First-principles data

Compound & Case & Theory & Remark & c-axis longitudinal speed of sound under open-circuit conditions [km/s] \\
\hline
calcium-doped wurtzite ZnS (16.7% of cation sites) & unstressed, disorder represented by a single Zn$_{40}$Ca$_{8}$S$_{48}$ quasirandom cell & r²SCAN+rVV10 & not checked against measurements & 4.95 \\